Calculated properties

A (100)-oriented surface of Pd7GaAs2 (I4/mmm, tetragonal) (3.9 Å film) was studied in r2SCAN+SOC, where its N(E) within ~0.2 eV of E_F equals 0.532 states/eV per atom.
Within hybrid DFT (HSE06), a (100) slab of Y2Zn2Al (about 10 Å thick (on the ordered crystal's own axes), with Gd for the outermost Y) is found to have a N(E) within ~0.2 eV of E_F of 0.564 states/eV per atom, a spin polarization ratio near the Fermi energy of -12.27 % and a maximum spin magnetic moment on a single atom of 7.346 Bohr magnetons.